ωB97M-V/C-PCM//B3LYP-D4 gives SiCN etching by aqueous OH⁻ plus N(CH3)4⁺ (cluster Si(CH3)3-NHSiH3, Si-N bond broken) (extra explicit H2O: 3, etchant: 1 mol/L, preassociated, mechanism: associative) (remark: this method missed its lab check; the change with temperature is unreliable; ωB97M-V's Si-N barriers are far below those from measured etch rates) a log10 of the reaction rate per bond in 1/s from the Eyring equation at 80 °C with the preassociated etchant complex at 1 M of -1.8.

rev-vdW-DF2 gives the band of the torsion of OH bonded to Si (one mode per cell) at the reacting site before the step O-Hf(OMe)3* + H2S → O-Hf(OMe)2(SH)* + MeOH (earlier: Hf(OMe)4 monomer binds at O-H and loses OMe as MeOH) on α-cristobalite SiO2(101) with 4.9 single silanols per nm² (1.6 nm² cell) (remark: not checked against measurements) an IIR per cell (E ⊥ surface) of 6.7 km/mol.

HISS gives a Sn–vacancy defect pair (Sn_{Ga}–V_{Zn}) in monoclinic ZnGaInO4 in P2/m, no. 10 (ordered cation arrangement, net magnetization 1 μB (q = 0), 0 μB (q = -1)) (remark: one charge is never the lowest (negative U); such values missed their lab check) a photoluminescence linewidth at 0 K for recombination of a conduction-band electron with the defect in charge state 0 of 0.54 eV.

r2SCAN+rVV10 gives a rearranged form of hydroxylated tetragonal SrTiO3(001), SrO-ended, with OH that bridge two Sr and lattice OH, after replacing 0.8 OH per nm² by F (1.21 nm² cell) a mean QTAIM (Bader) atomic charge of added F bonded to 2 Sr of -0.85 e and a mean F-Sr bond length for added F bonded to 2 Sr of 2.451 angstrom.

optB88-vdW//rev-vdW-DF2 predicts that Al(CH3CH(CH2)CH3)2(CH2CHCH2) on an Al-terminated Ni2Al3(10-11) slab (remark: the same calculation in rev-vdW-DF2 missed its lab check; some starts fell apart, so it may be short-lived) has an adsorption energy (negative values indicate binding) of -2.53 eV and a formation energy E_f with respect to solid aluminum and gaseous CH4 and H2 of 5.71 eV.

RPBE on r2SCAN geometries predicts that dissolved Cd in Ti in P63/mmc (remark: the same calculation in r2SCAN missed its lab check on differences between solutes; this route is in doubt) has an equilibrium Ea for diffusion via vacancies, from the ground-state site of 2.60 eV.

rev-vdW-DF2//r2SCAN+rVV10 gives the reaction N-AlMe(NH2)* + NH3 → N-Al(NH2)2* + CH4 (co-reactant's ligand exchange; following N-H* + AlMe3 → N-AlMe2* + CH4 and then N-AlMe2* + NH3 → N-AlMe(NH2)* + CH4; the grafted Al is bonded to one N and two NH2 of the surface) on β-Si3N4(0001) with 6.0 NH2 and 6.0 NH per nm² (1.50 nm² cell) (remark: not checked against measurements) a pre-reaction adsorption energy (negative = energetically favorable) of -0.41 eV, a final-state energy with the by-product desorbed, referenced to the isolated reactants of -0.89 eV, a ΔE (separated reactants → adsorbed products, before desorption) of -1.03 eV and a desorption energy of the gas-phase product of 0.14 eV.

r2SCAN+rVV10 predicts that Pd substituting for Ge (Pd_{Ge}) in cristobalite-like GeSe2 in I-42d, no. 122 (remark: this charge state isn't settled) has a QTAIM charge of the Pd atom with the defect in the +1 charge state of 0.25 e and a QTAIM charge of the Pd atom with the defect in the 0 charge state of 0.24 e.

one-shot HSE06 on r2SCAN+rVV10 orbitals and geometries predicts that a substrate-free ZrO2 film 6 cation layers thick, cut parallel to the (001) plane of the monoclinic P21/c crystal (Al,F co-doped 2×1 cell, 1 Al on Zr and 1 F on O per 54 Å² cell, bare, dopants in the outermost cation layer) (remark: not checked against measurements; the k-mesh can miss a band edge) has an ionisation energy at the face closer to the dopants of 9.20 eV, an IP (far surface) of 8.86 eV, an electron affinity (E_vac − EC), near-dopant face of 3.70 eV, a depth of the conduction band minimum below the vacuum level of the far face of 3.35 eV and a calculated energy band gap (counting any surface states) of 5.50 eV.

rev-vdW-DF2 gives the band of the antisymmetric Si-C stretch of CH3 bonded to Si (mixed with the rock of CH3 bonded to Si; one mode per cell) at the reacting site after the step SiMe3(NMe2) → SiMe3* + NMe2* on uncovered (111) face of silver (cell area 1.2 nm²) (remark: the product may have lower forms) a mean internuclear distance r of the bonds taking part in the stretch of 1.902 angstrom.

CCSD(T)//ωB97X-D3(BJ) gives the gas-phase ion-pair formation e⁻ + Ge(NMe2) → Ge⁻ + NMe2⁺ (rearranged) + e⁻ (remark: not checked against measurements) a thermochemical onset at 0 K of 7.69 eV.

r2SCAN+rVV10 gives the band of the umbrella of CH3 bonded to C (mixed with the C-C stretch of CH bonded to two C and Ru; bend of CH bonded to two C and Ru; one mode per cell) at the reacting site after the step Ru(EtCp)2 → C14H17Ru* + H* (Ru(EtCp)2 dissociates at a C-H bond of an ethyl's CH3) on Ir(111) with fcc-site O at one-quarter-monolayer coverage in a (2×2) arrangement (cell area 1.0 nm²) (remark: the product may have lower forms) a contribution of the assigned motion to the band of 52 %.

rev-vdW-DF2 predicts that the band of the C-H stretch of CH3 bonded to C (the higher in wavenumber of 2 such; one mode per cell) at the reacting site before the step Et* → CH2=CH2* + H* (earlier: Et is adsorbed alone) on uncovered (110) face of molybdenum (cell area 1.1 nm²) has a mean internuclear distance r of the bonds taking part in the stretch of 1.101 angstrom.

r2SCAN+rVV10 predicts that a shorted capacitor of tetragonal (P4mm) BaTiO3 (001) between O-ended IrO2(110) electrodes (11 cation planes thick, ending in TiO2, rutile IrO2 strained to fit the film, abrupt single-domain model, polarity named as it started, planes counted from the interface that the polarization points away from) (remark: not checked against measurements; the film didn't stay uniform, so its phase and any polarization are only the starting ones) has a local cation–anion polar displacement normal to the interface at cation plane 1 of 0.21 angstrom, a local cation–anion polar displacement normal to the interface at cation plane 2 of 0.19 angstrom, a local cation–anion polar displacement normal to the interface at cation plane 3 of 0.07 angstrom, a local cation–anion polar displacement normal to the interface at cation plane 4 of 0.06 angstrom, a local cation–anion polar displacement normal to the interface at cation plane 5 of 0.07 angstrom and a local cation–anion polar displacement normal to the interface at cation plane 6 of 0.06 angstrom.

LAK on r2SCAN geometries gives a Ga atom (bonded to 4 O; 2.66 Å from the defect) at an O vacancy holding one H (charge +1; as H on metal; the missing O was bonded to 3 Ga; nearest metals Ga at 1.9 Å, Ga at 2.2 Å, Ga at 2.6 Å, Ga at 2.7 Å and Ga at 2.9 Å) in Ga2O3 with an amorphous structure (remark: such values missed their lab check; a learned potential made the glass) a C_Q(⁷¹Ga) of 9.4 MHz.

DD-PBE0 on HSE06 geometries predicts that Pt substituting for Al (Pt_{Al}) in corundum (Al2O3) (charge 0, spin 1/2, about C1 symmetry, nucleus: Pt with 6 O at 2.00 to 2.19 Å, part of the defect and with the most spin) (remark: transition-metal guests' couplings missed their lab check; the orbital term is left out, and may be large) has an anisotropic ¹⁹⁵Pt hyperfine coupling constant b (A∥ = a + 2b) of 267 MHz.